When LiCaSn (P-6m2) (r2SCAN structure) is calculated with HSE06 + Boltzmann transport with a constant mean free path (remark: not checked against measurements), the Δρ⊥/ρ0 (orbital, averaged over three axes, Bλ = 100 T·nm) is 1.3 %, the Δρ⊥/ρ0 (orbital, averaged over three axes, Bλ = 1000 T·nm) is 33 %, the orbital Δρ/ρ (B ∥ I, three-axis average, Bℓ = 100 T nm) is 0.19 % and the orbital Δρ/ρ (B ∥ I, three-axis average, Bℓ = 1000 T nm) is 1.9 %.
We ran r2SCAN + spin-orbit coupling + Boltzmann transport with a constant mean free path on tetragonal lanthanum nickel borocarbide (No. 139) (geometry optimized at the r²SCAN level) (remark: not checked against measurements) and found that its Δρ⊥/ρ0 (orbital, averaged over three axes, Bλ = 100 T·nm) is 0.54 %, its Δρ⊥/ρ0 (orbital, averaged over three axes, Bλ = 1000 T·nm) is 21 %, its orbital Δρ/ρ (B ∥ I, three-axis average, Bℓ = 100 T nm) is 0.29 % and its orbital Δρ/ρ (B ∥ I, three-axis average, Bℓ = 1000 T nm) is 13 %.
When tetragonal BaPdSn3 (No. 107) (geometry optimized at the r²SCAN level) is calculated with LAK + Boltzmann transport with a constant mean free path (remark: not checked against measurements), the Δρ⊥/ρ0 (orbital, averaged over three axes, Bλ = 100 T·nm) is 2.1 %, the Δρ⊥/ρ0 (orbital, averaged over three axes, Bλ = 1000 T·nm) is 51 %, the orbital Δρ/ρ (B ∥ I, three-axis average, Bℓ = 100 T nm) is 1.3 % and the orbital Δρ/ρ (B ∥ I, three-axis average, Bℓ = 1000 T nm) is 21 %.
We ran r2SCAN + spin-orbit coupling + Boltzmann transport with a constant mean free path on hexagonal YHg3 (No. 194) (geometry optimized at the r²SCAN level) (remark: not checked against measurements) and found that its Δρ⊥/ρ0 (orbital, averaged over three axes, Bλ = 100 T·nm) is 2.2 %, its Δρ⊥/ρ0 (orbital, averaged over three axes, Bλ = 1000 T·nm) is 60 %, its orbital Δρ/ρ (B ∥ I, three-axis average, Bℓ = 100 T nm) is 0.82 % and its orbital Δρ/ρ (B ∥ I, three-axis average, Bℓ = 1000 T nm) is 17 %.